## Mo₂Rh₂Pt₅(100) surface [C2/m], 16.5 Å film
PET-OMat-S (machine-learned potential) results
surface formation energy: 2.06 J/m²

## ordered Ta₀.₁Nb₀.₉(101) surface [P4/mmm], 12.8 Å film
HSE results
remark: doubtful: it includes the strain energy of another functional's geometry
surface formation energy: 2.45 J/m²

## Ba3In2Ge2 [Immm], (100) surface, 11.2 Å film
GGA-PBEsol results
surface formation energy: 0.77 J/m²

## MnFe₇(100) surface [I4/mmm], 7.9 Å film
MEAM (force field) results
surface formation energy: 2.23 J/m²

## NaFeF3 [Pnma], (100) surface, 5.7 Å film
MACE-MPA-0 (machine-learned potential) results
surface formation energy: 0.50 J/m²

## Y₃PtZn₃Si₂(101̄0) surface [P6̄2m], 5.9 Å film
GGA-PBEsol results
surface formation energy: 1.58 J/m²

## CaLa₂P(112̄0) surface [R3̄m], 4.0 Å film
r²SCAN results
surface formation energy: 0.80 J/m²

## CrRh(100) surface [Cmmm], 5.7 Å film
r2SCAN+rVV10 results
surface formation energy: 3.23 J/m²

## La₂Fe₂Al₂C(010) surface [C2/m], 10.5 Å film
GGA-PBEsol results
surface formation energy: 1.72 J/m²

## Au4CuGa [Cmmm], (100) surface, 8.3 Å film
PET-MAD-S 1.6 (machine-learned potential) results
surface formation energy: 0.99 J/m²

## ScIrO4 [P21/c], (001) surface, 7.0 Å film
HISS results
remark: doubtful: it includes the strain energy of another functional's geometry
surface formation energy: 1.27 J/m²

## Fe₂Ga₃(0001) surface [P3̄m1], 4.9 Å film
MACE-MPA-0 (machine-learned potential) results
surface formation energy: 1.36 J/m²

## W2IrRh [I4/mmm], (100) surface, 3.9 Å film
r2SCAN+D3(BJ) results
surface formation energy: 3.68 J/m²

## HfAs(010) surface [Cmcm], 9.7 Å film
r2SCAN+SOC results
remark: doubtful: it includes the strain energy of another functional's geometry
surface formation energy: 1.18 J/m²

## Sc3ZnGa3Ge2 [P-62m], (10-10) surface, 11.8 Å film
r²SCAN results
surface formation energy: 1.02 J/m²

## SrN6 [Fddd], (010) surface, 5.7 Å film
GGA-PBEsol results
surface formation energy: 0.31 J/m²

## SrScHfPt₂(100) surface [I4̄m2], 4.5 Å film
rev-vdW-DF2 results
remark: doubtful: it includes the strain energy of another functional's geometry
surface formation energy: 1.33 J/m²

## Ta₃Nb₄Rh(110) surface [P4/mmm], 6.9 Å film
HSE results
remark: doubtful: it includes the strain energy of another functional's geometry
surface formation energy: 2.53 J/m²

## TiNb4Mo5 [P4/mmm], (110) surface, 4.5 Å film
r2SCAN+rVV10+SOC results
remark: doubtful: it includes the strain energy of another functional's geometry
surface formation energy: 2.95 J/m²

## La₄YGa₅(101) surface [P4/mmm], 7.2 Å film
PET-OMat-S (machine-learned potential) results
surface formation energy: 0.85 J/m²

## Sc5Ir4Ga [P4/mmm], (110) surface, 6.8 Å film
DFT-LDA results
remark: doubtful: it includes the strain energy of another functional's geometry
surface formation energy: 2.10 J/m²

## Ti₂RhC(112̄0) surface [R3̄m], 7.4 Å film
SevenNet-0 (machine-learned potential) results
surface formation energy: 2.43 J/m²

## ordered In₀.₅Al₀.₅S(100) surface [C2], 15.0 Å film
r²SCAN results
remark: doubtful: this method may have relaxed the cell to another structure than the given one
surface formation energy: 0.08 J/m²

## NbFeNi2 [I4/mmm], (100) surface, 7.2 Å film
r²SCAN results
remark: doubtful: it includes the strain energy of another functional's geometry
surface formation energy: 2.52 J/m²